DFT results

Calculations on Ti3GaN [P4/mbm] with HSE06 hybrid DFT yield a calculated band gap of 0.0 eV. With TPSS, we obtain for PbSe [P6_3mc] (remark: doubtful: the gap is so narrow that the bands may be crossed or inverted) a calculated band gap of 0.1 eV. In the lab, PbSe (Fm-3m) shows a band gap of 0.28 eV (direct). Calculations on ordered ZrSSe0.5Te0.5 [P3m1] (biaxial ε_∥ = +1.5%, (0001) plane) with HSE06+D3(BJ) yield a calculated band gap of 0.0 eV. Calculations on Y2Rh3Ge [R-3m] with MS2 yield a calculated band gap of 0.0 eV. Calculations on Ti2Ge5C7 [R3m] with GFN1-xTB (tight binding) yield a calculated band gap of 0.9 eV. With HISS, we obtain for TiZr2Pt [Ama2] a calculated band gap of 0.0 eV. With r2SCAN meta-GGA, we obtain for B3 MgSe (biaxial ε_∥ = +2.4%, (111) plane) a calculated band gap of 3.0 eV. As measured, unstrained MgSe (zinc blende, F-43m) has a band gap of 4.05 eV (300 K). With DFT (PBEsol), we obtain for CsGeFBr2 [P2_1/m] a calculated band gap of 2.7 eV.